thermal-mode ALD Rh on Rh(100) (precursor: Rh(CH₂CHCH₂)₃, co-reactant: CH₃OH), doses: 10 Pa for 2 s then 100 Pa for 10 s, with 5 s purges
functional: a mean-field microkinetic model on RPBE//rev-vdW-DF2 (worse than guessing on published processes)
remark: this model missed its lab check; the precursor already loosens a ligand as it lands; the model has no sink for the precursor's carbon, so any that stays limits growth; saturation is unsure, as dense layers rebuild the surface; no growth of Rh, with solid C favoured; that may be false, as this functional puts deposition too far uphill
net growth per cycle of rhodium at a deposition temperature of 100 °C: 0.00 atoms/nm²
net growth per cycle of rhodium at a deposition temperature of 200 °C: 0.00 atoms/nm²
net growth per cycle of rhodium at a deposition temperature of 300 °C: 0.00 atoms/nm²
net growth per cycle of rhodium at a deposition temperature of 400 °C: 0.00 atoms/nm²